Computed values

Compound & Space group & Case & Functional & V/N [Å^3/atom] \\
\hline
Ga3PAsSb & P3m1, No. 156 & - & SCAN & 23.8 \\
AlGaCoPd & P4mm, No. 99 & P = 2 GPa & GGA-PBEsol & 12.7 \\